In the lab, InP (zincblende, F-43m) at ambient pressure shows a band gap of 1.42 eV (0 K). Calculations on zinc-blende InP in F-43m (at 8 GPa) with GW (G₀W₀@PBE) yield a calculated smallest direct gap of 1.810 eV.
When CdSe (P63mc) is measured, the band gap is 1.7 eV (300 K). With DFT-PBEsol, we obtain for wurtzite CdSe in P63mc a calculated smallest direct gap of 0.531 eV.
Calculations on elpasolite Rb2NaInF6 with HSE06@PBE yield a calculated smallest direct gap of 7.730 eV.
Calculations on rock-salt barium monotelluride in Fm-3m, #225 with PBE0 yield a calculated smallest direct gap of 3.289 eV.